Calculated properties

Formula  Theory  Remark  Thermodynamic threshold (T = 0 K) [eV]
gas-phase dissociative electron attachment e⁻ + Cu(OiPr) → Cu⁻ + OiPr  r2SCAN-D4//ωB97X-D3(BJ)  not checked against measurements  1.40
the gas-phase dissociative electron attachment e⁻ + TaH2F3 → TaHF3 + H⁻  CCSD(T)//ωB97X-D3(BJ)  not checked against measurements  2.11
electron-induced loss of a singly charged iodine cation from gas-phase AlOI leaving neutral AlO and 2 free electrons  ωB97M-V//ωB97X-D3(BJ)  not checked against measurements  13.19
the gas-phase dissociative electron attachment e⁻ + IrClBr → IrCl + Br⁻  CCSD(T)//ωB97X-D3(BJ)  not checked against measurements  0.19
the gas-phase dissociative electron attachment e⁻ + PtOCl → PtO + Cl⁻  PBE0-D3(BJ)//ωB97X-D3(BJ)  not checked against measurements; a ground state's spin is unsure  -0.14
gas-phase dissociative electron attachment e⁻ + ScCl3(OMe2) → ScCl2(OMe2)⁻ + Cl  PBE0-D3(BJ)//ωB97X-D3(BJ)  not checked against measurements; a ground state's spin is unsure  4.97
the gas-phase dissociative ionization e⁻ + Te(SH) → Te + SH⁺ + 2 e⁻  r2SCAN-D4//ωB97X-D3(BJ)  not checked against measurements  12.74
gas-phase dissociative electron attachment e⁻ + Hf(NH2)(NMe2)2 → Hf(NH2)(NMe2)⁻ + NMe2  r2SCAN-D4//ωB97X-D3(BJ)  not checked against measurements  3.66